Calculated properties

Within HSE06 on r²SCAN geometries, an O atom (neighbours Zn at 1.99 Å (which has 4 O), In at 2.01 Å (5 O), In at 2.18 Å (6 O); 3.32 Å from the defect) at an O vacancy (charge 0; the missing O was bonded to 1 In and 3 Zn; nearest metals Zn at 1.6 Å, In at 1.7 Å, Zn at 1.8 Å, Zn at 2.8 Å and Zn at 3.3 Å) in amorphous form of InGaZnO₄ (remark: such values missed their lab check; a learned potential made the glass; includes a lasting rearrangement of the glass) is found to have a C_Q (e²qQ/h) of ¹⁷O of 3.80 MHz and an EFG asymmetry parameter η of 0.73.
Within ωB97X-D3(BJ), gaseous Ru(CO)(N2)⁻ (doublet, anion of: carbonyl(dinitrogen)ruthenium) is found to have a net Hirshfeld charge on the Ru atom of -0.40 e, a Hirshfeld charge of the carbonyl ligand of -0.41 e, a Hirshfeld charge on the dinitrogen ligand of -0.20 e, a Hirshfeld spin on Ru of 1.07, a Hirshfeld Nα − Nβ for the carbonyl ligand of -0.05 and a Hirshfeld spin population on the dinitrogen ligand of -0.02.
The reaction O-H* + MoCp2H2 → O-MoH2(C5H5)* + CpH (MoCp2H2 = bis(cyclopentadienyl)dihydridomolybdenum) on hydroxylated monoclinic ZrO2(-111), with 4.5 bridging OH per nm² (1.33 nm² cell) was studied in HSE06-D3(BJ)//r²SCAN+rVV10 (remark: r2SCAN+rVV10 missed its lab check on barriers), where its transition-state energy relative to the separated reactants equals 0.36 eV.
a neutral Co atom interacting with a neutral Ni atom in vacuum (lowest electronic state found, relative to the separate atoms) was studied in scalar-relativistic MP2 (remark: not checked against measurements), where its interatomic potential at 0.25 Å equals 8062.3 eV, its interatomic potential at 0.3 Å equals 5212.6 eV, its interatomic potential at 0.35 Å equals 3557.2 eV, its interatomic potential at 0.4 Å equals 2477.4 eV, its interatomic potential at 0.45 Å equals 1692.6 eV and its interatomic potential at 0.5 Å equals 1177.5 eV.
The reaction Sn-O-H* + Hf(NMe2)4 → Sn-O-Hf(NMe2)3* + HNMe2 (next cycle's ligand exchange; following O-H* + SnCl4 → O-SnCl3* + HCl and then O-SnCl3* + H2O → O-SnCl2(OH)* + HCl and then O-SnCl2(OH)* + H2O → O-SnCl(OH)2* + HCl and then O-SnCl(OH)2* + H2O → O-Sn(OH)3* + HCl; the grafted Sn is bonded to one O and one OH of the surface) on α-cristobalite SiO₂(101) with single silanols (one OH per surface Si) at 4.9 per nm² (1.63 nm² cell) was studied in RPBE//r²SCAN+rVV10 (remark: r2SCAN+rVV10 missed its lab check on barriers; a lower path may exist; other bonds change too), where its forward reaction barrier from the adsorbed state equals 0.20 eV, its transition-state energy relative to the separated reactants equals -0.11 eV, its Ea,rev (from adsorbed products) equals 0.85 eV and its overall activation energy, largest rise from any state to a later one, with desorption included equals 0.48 eV.
An O atom (bonded to 4 In; 3.22 Å from the defect) at interstitial H (charge -1; as H on metal; nearest metals Zn at 1.6 Å, In at 1.9 Å, Zn at 2.4 Å, Zn at 2.7 Å and In at 2.8 Å) in amorphous indium-zinc oxide (1:1 In:Zn) was studied in r2SCAN (remark: such values missed their lab check; a learned potential made the glass; usually not the lowest form at this charge), where its C_Q (e²qQ/h) of ¹⁷O equals -3.15 MHz and its EFG asymmetry parameter η equals 0.30.
Within r2SCAN, F_O in amorphous In-Ga oxide (In:Ga = 3:1) (at an O site originally bonded to Ga at 1.93 Å, Ga at 1.93 Å, In at 2.13 Å) (remark: a learned potential made the glass; not checked against measurements; one site in one model; in a larger cell the conduction band may take its electrons) is found to have a trap depth Ec − Et (1+/1−) of -2.06 eV.
the Ni-In compound Ni₂In₃ in P3̄m1, trigonal (r2SCAN structure) was studied in PBEsol + Boltzmann transport with a constant mean free path (remark: the same calculation in r2SCAN missed its lab check), where its apparent carrier conc. n_Hall at 295 K (from magnitude of avg. RH) equals 2.97 ×10²² cm⁻³ and its μ_Hall/ℓ (T = 295 K, MFP ℓ in nm) equals 1.48 cm²/Vs.
cation-codoped polar orthorhombic HfO₂ containing La (12.5% of cation sites) and Nb (12.5% of cation sites) (stress-free, one quasi-random Hf24La4Nb4O64 cell) was studied in r²SCAN+rVV10 (remark: not checked against measurements), where its unit-cell parameter a equals 5.289 Å, its b equals 5.092 Å and its unit-cell dimension along the c axis equals 5.116 Å.
a neutral La atom interacting with a neutral Hg atom in vacuum (lowest electronic state found, spin-unrestricted) was studied in scalar-relativistic r²SCAN, where its Nα − Nβ at R = 0.4 Å equals 1, its Nα − Nβ at R = 0.45 Å equals 1, its Nα − Nβ at R = 0.5 Å equals 1, its Nα − Nβ at R = 0.6 Å equals 1, its Nα − Nβ at R = 0.7 Å equals 3 and its Nα − Nβ at R = 0.8 Å equals 3.
the gas-phase abstraction Hf(N(CH3)2)4 + H → Hf(CH3NCH2)(N(CH3)2)3 + H2 was studied in transition-state theory with Eckart tunneling on ωB97M-V//ωB97X-D3(BJ) (remark: not checked against measurements), where its log₁₀ of the second-order rate constant (cm³ molecule⁻¹ s⁻¹) in the infinite-pressure limit at 100 °C equals -12.0, its log₁₀ of the second-order rate constant (cm³ molecule⁻¹ s⁻¹) in the infinite-pressure limit at 200 °C equals -11.7, its log₁₀ of the second-order rate constant (cm³ molecule⁻¹ s⁻¹) in the infinite-pressure limit at 300 °C equals -11.4 and its log₁₀ of the second-order rate constant (cm³ molecule⁻¹ s⁻¹) in the infinite-pressure limit at 400 °C equals -11.1.
the reaction Ru(acac)3* + O* → Ru(CH3C(O)CHC(CH2)O)(acac)2* + OH* on Ru(0001) (acac: acetylacetonate) was studied in rev-vdW-DF2 (remark: the barrier may be too low, as DFT didn't follow the whole path), where its C–H distance in the transition state, breaking bond equals 1.44 Å, its H-O bond length in the transition state (forming bond) equals 1.16 Å, its ν_imag of the transition state (magnitude, slab frozen) equals 1005 1/cm, its total net Bader charge of the adsorbed species in the TS geometry equals -1.75 e and its zero-point vibrational energy correction to the forward reaction barrier equals -0.13 eV.